Simulation summary

At the DFT (r2SCAN) level, a Zn atom (with a share of the trapped electrons; neighbours O at 1.97 and 2.07 Å; H at 2.02 Å; nearest metal In at 2.75 Å; 1.91 Å from the defect) at an O vacancy holding one H (charge -1; as H on metal; the missing O was bonded to 1 Ga and 2 Zn; nearest metals Ga at 1.7 Å, Zn at 1.9 Å, Zn at 2.1 Å, Ga at 3.2 Å and Ga at 3.6 Å) in a-InGaZnO4 (remark: such values missed their lab check; a learned potential made the glass; it may ionize in a larger cell; metals trap two of the electrons, and in HSE06 such forms are almost never as stable as charge +1) shows a ⁶⁷Zn quadrupolar coupling constant C_Q of 24.6 MHz and an EFG tensor asymmetry of 0.83.